First-principles data

VCrLiO3 (C2) | PBE+U | density 4.60 g/cm³
Be4MnV (F-43m) | r2SCAN | density 4.17 g/cm³ | energy above competing phases -102 meV/atom | cohesive energy 4.19 eV/atom | states at Fermi level 0.09 per eV per atom
PON (phosphorus oxynitride) (Cc) | r2SCAN | density 2.69 g/cm³ | cohesive energy 4.95 eV/atom
Tl2CdO4 (Fd-3m) | r2SCAN | density 9.11 g/cm³ | cohesive energy 3.28 eV/atom | states at Fermi level 0.008 per eV per atom
Bi11Cd6Mg9Pm (Pm) | r2SCAN | density 6.54 g/cm³ | energy above competing phases 57 meV/atom | states at Fermi level 0.04 per eV per atom
La2CI2 (R-3m) | r2SCAN | density 5.51 g/cm³ | cohesive energy 4.70 eV/atom
NaAlO2 (sodium metaaluminate) (P4_12_12) | r2SCAN | density 2.74 g/cm³ | energy above competing phases -103 meV/atom | cohesive energy 5.40 eV/atom; vs experiment: NaAlO2 (β, Pna21): density 2.74 g/cm³
K2BeS2 (Ibam) | r2SCAN | density 2.14 g/cm³ | energy above competing phases -44 meV/atom | cohesive energy 3.62 eV/atom
Al2Be6O9 (Cm) | r2SCAN+U | density 3.03 g/cm³
Co2Re3WB3 (Amm2) | r2SCAN | density 15.52 g/cm³ | energy above competing phases 191 meV/atom | cohesive energy 6.62 eV/atom | states at Fermi level 0.69 per eV per atom
RhNiCaP2 (I4/mmm) | r2SCAN | density 5.82 g/cm³ | energy above competing phases 49 meV/atom | cohesive energy 4.75 eV/atom | states at Fermi level 0.25 per eV per atom
Ti3Sb (Pm-3n) | r2SCAN | density 6.17 g/cm³ | energy above competing phases -35 meV/atom | cohesive energy 4.59 eV/atom | states at Fermi level 0.64 per eV per atom
LiCa10In (I4/mmm) | r2SCAN | density 1.88 g/cm³ | energy above competing phases 18 meV/atom | cohesive energy 2.18 eV/atom | states at Fermi level 1.00 per eV per atom
Li6SiCl2 (Immm) | r2SCAN | density 1.34 g/cm³ | cohesive energy 2.76 eV/atom
Mn2Zn (I4/mmm) | r2SCAN | density 6.80 g/cm³ | energy above competing phases -19 meV/atom | cohesive energy 2.74 eV/atom | states at Fermi level 0.63 per eV per atom
VCl2·2H2O (C2/m) | r2SCAN+rVV10 | density 2.42 g/cm³ | cohesive energy 3.84 eV/atom